Si(111), with one Cl on each top Si atom, after adsorbing 1.7 Cl per nm², 1.15 nm² cell | r2SCAN+rVV10 (remark: a rebuilt layer, which a real surface needn't reach; from a provisional projection) | mean ICOHP per Cl-Si bond, added Cl with 1 Si neighbors: -6.78 eV | mean Cl-Si bond order (ICOBI) for added Cl bonded to 1 Si: 0.81